Simulation summary

Q: What does PBEsol give for Ni solute substituting for Al at the edge dislocation with Burgers vector 1/2⟨110⟩ in Al (Fm3̄m) (slip vector 1/2⟨110⟩ on (111), line sense along ⟨112⟩, one defect per 9.8 Å of dislocation length)?
A: The dNN(Ni) in the bulk is 2.75 Å and the Lowdin charge of Ni, bulk is 0.61 e.

Q: What does r2SCAN give for interstitial Ni at the Si core of the basal 90° Shockley partial in SiC (P63mc) (4H polytype, Burgers vector 1/3⟨1-100⟩, line along ⟨11-20⟩, glide plane (0001), core structure: glide set, with the double-period reconstruction, one defect per 12.3 Å of line)?
A: The d_min(Ni–X) in bulk, X = any neighboring atom, charge state 0 is 1.98 Å, the net charge on the nickel atom from Löwdin population analysis, for the bulk defect with total charge 0 is 0.68 e and the bulk defect relaxation volume (q = 0) is 8.6 Å³.

Task: estimate the PBEsol result for Ni solute substituting for Mo at the screw dislocation with Burgers vector 1/2⟨111⟩ in Mo (Im3̄m) (1/2⟨111⟩ dislocation, line along ⟨111⟩, one defect every 8.1 Å along the dislocation).
Answer: distance between Ni and its closest neighboring atom at the core 2.6 Å, Löwdin charge on Ni at the dislocation core 0.41 e, distance r from the core center, most stable site 1.7 Å and excess Voronoi volume of its most stable site in the clean dislocation core 3.3 %

Q: What does r2SCAN give for Ni substituting for Ge at the 30° Shockley partial in Ge (Fd3̄m) (Burgers vector 1/6⟨112⟩, line along ⟨110⟩, glide plane (111), core structure: glide set, with its core atoms paired along the line, one defect per 16.1 Å of line)?
A: The Ni nearest-neighbour distance at the dislocation core (q = -2) is 2.28 Å, the Löwdin atomic charge of Ni at the dislocation core (defect charge state -2) is 0.54 e, the core-centre distance of the minimum-energy site, charge -2 is 2.1 Å and the percentage excess in Voronoi volume, in the pristine core, at its preferred site in charge state -2 is 8.5 %.

Q: What does r2SCAN give for interstitial Ni in a-SiN:H with 20 at.% H (net charge +2, mean of per-cell minimum-energy sites) (remark: this method missed its lab check; the glass is a bond-switching model; the guest binds to a flaw of the glass in some cells)?
A: The nearest-neighbour distance from Ni is 1.77 Å.

Task: estimate the r2SCAN result for Ni substituting for Si at the 90° Shockley partial in Si (Fd3̄m) (Burgers vector 1/6⟨112⟩, line along ⟨110⟩, glide plane (111), core structure: glide set, with the double-period reconstruction, one defect per 15.4 Å of line).
Answer: Ni nearest-neighbour distance at the dislocation core (q = 0) 2.22 Å, Löwdin atomic charge of Ni at the dislocation core (defect charge state 0) 0.53 e, core-centre distance of the minimum-energy site, charge 0 0.9 Å and percentage excess in Voronoi volume, in the pristine core, at its preferred site in charge state 0 0.8 %